DFT results

We ran RPA on RPBE's orbitals, for r2SCAN's lowest face on CuZrMg2 (space group I4/mmm) and found that its surface formation energy calculated within the random-phase approximation (RPA) is 1.24 J m⁻².